DFT results

rev-vdW-DF2//r2SCAN+rVV10 run on unpassivated Ru(0001) surface, reaction F* + BF2* → BF3 (ligand's removal by a reducing agent's fragment; following BF3 → BF2* + F*; the grafted B is bonded to one Ru of the surface), surface cell area 1.01 nm² (remark: not checked against measurements) finished: overall reaction energy, products separated = -0.32 eV, pre-desorption reaction energy (to adsorbed products) = -0.36 eV, E_des of the gaseous product = 0.04 eV
r2SCAN+rVV10//rev-vdW-DF2 run on CHNH2(ads) → CNH2(ads) + H(ads) on the Mo(110) surface (remark: not checked against measurements) finished: ΔE of reaction with adsorbates at infinite separation = -0.61 eV